First-principles data

At the PET-OMat-S (machine-learned potential) level, AsN2Nb4Sb (Pc) shows a V/N of 16 Å^3/atom. At the PET-OMAD-S (machine-learned potential) level, fluorite-type H2Sc (+3% (001) biaxial strain, out-of-plane dimension fixed) shows a ΔE vs. the undeformed cell of 10.19 meV/atom and a mean in-plane stress σ∥ (positive = tensile) of 5.916 GPa. According to DFT-PBE, BiCl12Cs4Ta (P-3m1) (remark: doubtful) has a lattice parameter c of 13.19 Å. At the DFT-PBE level, GeSi (Pmma) shows a calculated VBM–CBM gap of 0.3 eV. When Si0.5Ge0.5 (alloy, amorphous) is measured, the optical gap is 1.45 eV (film, hydrogenated a-Si,Ge:H, about 50 at.% Ge, glow discharge, Tauc plot).